First-principles data

r2SCAN's bands fitted to HSE06's (with spin-orbit coupling) gives MoTeSe [P-3m1] a HSE06 band gap of the underlying bands, including spin–orbit coupling of 0.93 eV.
r2SCAN's bands fitted to HSE06's (with spin-orbit coupling) gives Sr2La2O5 [Cmce] a HSE06 band gap of the underlying bands, including spin–orbit coupling of 4.91 eV.
r2SCAN's bands fitted to HSE06's (with spin-orbit coupling) predicts that Cu2MgSiTe4 [I-42m] has a HSE06 band gap of the underlying bands, including spin–orbit coupling of 1.36 eV.
r2SCAN's bands fitted to HSE06's (with spin-orbit coupling) gives alpha-BaZn2As2 [Pnma] a HSE06 band gap of the underlying bands, including spin–orbit coupling of 0.76 eV.
r2SCAN's bands fitted to HSE06's (with spin-orbit coupling) gives ordered Bi2Te2.5S0.5 [R-3m] (temperature: 600, bands: hse06, carriers: holes, doping: 19) a HSE06 band gap of the underlying bands, including spin–orbit coupling of 0.18 eV.
r2SCAN's bands fitted to HSE06's (with spin-orbit coupling) predicts that CsInI2 [P2_1/c] has a HSE06 band gap of the underlying bands, including spin–orbit coupling of 2.33 eV.
r2SCAN's bands fitted to HSE06's (with spin-orbit coupling) gives ordered Cd0.5Zn0.5Se0.25S0.75 [C2] a HSE06 band gap of the underlying bands, including spin–orbit coupling of 2.37 eV.
r2SCAN's bands fitted to HSE06's (with spin-orbit coupling) predicts that Rb4CdCl6 [R-3c] has a HSE06 band gap of the underlying bands, including spin–orbit coupling of 5.38 eV.
r2SCAN's bands fitted to HSE06's (with spin-orbit coupling) gives monoclinic silver orthovanadate a HSE06 band gap of the underlying bands, including spin–orbit coupling of 2.03 eV.
r2SCAN's bands fitted to HSE06's (with spin-orbit coupling) predicts that ZrSe2 [P-3m1] has a HSE06 band gap of the underlying bands, including spin–orbit coupling of 0.42 eV.
r2SCAN's bands fitted to HSE06's (with spin-orbit coupling) gives Li2Sn2Se3 [R-3m] (temperature: 600, bands: hse06, carriers: electrons, doping: 19) a HSE06 band gap of the underlying bands, including spin–orbit coupling of 0.68 eV.
r2SCAN's bands fitted to HSE06's (with spin-orbit coupling) gives ordered Hg0.5Zn0.5Te [P-4m2] a HSE06 band gap of the underlying bands, including spin–orbit coupling of 0.67 eV.
r2SCAN's bands fitted to HSE06's (with spin-orbit coupling) predicts that ZnAlAsS [R3m] has a HSE06 band gap of the underlying bands, including spin–orbit coupling of 2.24 eV.
r2SCAN's bands fitted to HSE06's (with spin-orbit coupling) gives Ga2TeSe2 [I41md] a HSE06 band gap of the underlying bands, including spin–orbit coupling of 2.33 eV.
r2SCAN's bands fitted to HSE06's (with spin-orbit coupling) predicts that BiInSe3 [P2_1/m] has a HSE06 band gap of the underlying bands, including spin–orbit coupling of 1.00 eV.
r2SCAN's bands fitted to HSE06's (with spin-orbit coupling) predicts that Y3GaS6 [Cmc2_1] has a HSE06 band gap of the underlying bands, including spin–orbit coupling of 3.09 eV.
r2SCAN's bands fitted to HSE06's (with spin-orbit coupling) gives calcite-type gallium borate [R-3c] a HSE06 band gap of the underlying bands, including spin–orbit coupling of 6.25 eV.
r2SCAN's bands fitted to HSE06's (with spin-orbit coupling) predicts that ordered Mg0.5Zn0.5Se [P-4m2] has a HSE06 band gap of the underlying bands, including spin–orbit coupling of 2.80 eV.
r2SCAN's bands fitted to HSE06's (with spin-orbit coupling) predicts that MgBeSn2As4 [I-4] has a HSE06 band gap of the underlying bands, including spin–orbit coupling of 1.20 eV.
r2SCAN's bands fitted to HSE06's (with spin-orbit coupling) predicts that Cd3O2S [Cc] has a HSE06 band gap of the underlying bands, including spin–orbit coupling of 1.14 eV.
r2SCAN's bands fitted to HSE06's (with spin-orbit coupling) predicts that Zn3TeS2 [Cc] has a HSE06 band gap of the underlying bands, including spin–orbit coupling of 2.40 eV.
r2SCAN's bands fitted to HSE06's (with spin-orbit coupling) predicts that stannite-type Cu2ZnSiTe4 has a HSE06 band gap of the underlying bands, including spin–orbit coupling of 0.92 eV.
r2SCAN's bands fitted to HSE06's (with spin-orbit coupling) predicts that Cu2HgSiSeS3 [Cm] has a HSE06 band gap of the underlying bands, including spin–orbit coupling of 1.46 eV.
r2SCAN's bands fitted to HSE06's (with spin-orbit coupling) gives Rb3Ag3P2 [R-3m] a HSE06 band gap of the underlying bands, including spin–orbit coupling of 1.97 eV.
r2SCAN's bands fitted to HSE06's (with spin-orbit coupling) gives Mg4TeSe3 [Pmn21] (temperature: 900, bands: hse06, carriers: electrons, doping: 19) a HSE06 band gap of the underlying bands, including spin–orbit coupling of 3.31 eV.
r2SCAN's bands fitted to HSE06's (with spin-orbit coupling) gives ZnIn2SnP4 [I-42m] a HSE06 band gap of the underlying bands, including spin–orbit coupling of 1.44 eV.
r2SCAN's bands fitted to HSE06's (with spin-orbit coupling) predicts that Ag2CdSnS4 [Pmn2_1] has a HSE06 band gap of the underlying bands, including spin–orbit coupling of 1.41 eV.
r2SCAN's bands fitted to HSE06's (with spin-orbit coupling) gives perovskite barium stannate a HSE06 band gap of the underlying bands, including spin–orbit coupling of 2.64 eV.
r2SCAN's bands fitted to HSE06's (with spin-orbit coupling) gives Zn2Ni3O8 [C2/m] a HSE06 band gap of the underlying bands, including spin–orbit coupling of 2.32 eV.
r2SCAN's bands fitted to HSE06's (with spin-orbit coupling) predicts that Mg2CdTe3 [Imm2] (temperature: 600, bands: hse06, carriers: electrons, doping: 19) has a HSE06 band gap of the underlying bands, including spin–orbit coupling of 2.42 eV.
r2SCAN's bands fitted to HSE06's (with spin-orbit coupling) predicts that Al4Bi3As [P-43m] has a HSE06 band gap of the underlying bands, including spin–orbit coupling of 0.09 eV.
r2SCAN's bands fitted to HSE06's (with spin-orbit coupling) predicts that arsenopyrite-type RuSbTe [P2_1/c] has a HSE06 band gap of the underlying bands, including spin–orbit coupling of 1.44 eV.